DFT results

compound & space group & case & method & result \\
\hline
ZnMg$_{2}$O$_{3}$ & P$\bar{3}$m1 & aluminum atom occupying a zinc lattice site (AlZn), 12.5% Al & LAK & calculated widest gap near the Fermi level 3.489 eV; calculated gap between filled and empty levels 0.000 eV \\
(110) zinc-blende Si$_{0.5}$Ge$_{0.5}$ surface & - & 15.7 Å film, hydrogen-capped & GGA-PBEsol & surface energy relative to the bulk and H2 molecules 0.245 J/m² \\
CdZnSSe & R3m & Cl substituting for Se, 1 in 7 & LDA & substitution energy 0.8 eV \\
ordered PdTe$_{1.75}$Se$_{0.25}$ & R3 & - & GGA-PBEsol & density 8.371 g/cm³; mean distance to the nearest neighbour 2.676 Å; lattice constant a 9.180 Å; lattice constant c 11.40 Å; mean distance from Se to its 4 nearest neighbours 2.693 Å; mean distance from Te to its 4 nearest neighbours 2.764 Å \\